Calculations on subsurface interstitial B under the Si/Ti-terminated TiSi(210) surface (axes b < c < a, 1.0 B atoms/nm², most stable site 2.15 to 4.3 Å deep) with rev-vdW-DF2 yield a largest shift in a host atom's position of 0.34 angstrom and a host-lattice strain energy of 0.61 eV.
Calculations on atomic C on the Si-terminated ZrSi2(021) surface (axes c < a < b, 1.6 C atoms/nm², most stable site) with rev-vdW-DF2 yield a largest shift in a host atom's position of 0.22 angstrom and a host-lattice strain energy of 0.27 eV.
Calculations on the transition state for diffusion of O into the Si-terminated C49-TiSi2(021) surface (axes a < c < b, 1.2 O atoms/nm², between its most stable site up to 2.37 Å deep and that 2.37 to 4.73 Å deep) with rev-vdW-DF2 (remark: the real surface would probably be partly covered by its own adatoms) yield a largest shift in a host atom's position of 0.68 angstrom and a host-lattice strain energy of 1.35 eV.
With rev-vdW-DF2, we obtain for the transition state of oxygen in-diffusion at the (111) surface of platinum (the most weakly bound atom of an adsorbed layer of 14.8 O atoms/nm² (7 per cell), with the others left on the surface, between its most stable site up to 2.15 Å deep and that 2.15 to 4.3 Å deep) (remark: the saddle leads to a state with a displaced host atom) a maximum displacement d_max of any host atom in response to all O in the supercell of 1.86 angstrom and a host-lattice strain energy per cell due to all O atoms of 5.49 eV.